With HSE06 hybrid DFT, we obtain for BiLaO2Se (P21/m, #11) a shortest interatomic contact of 2.259 Å.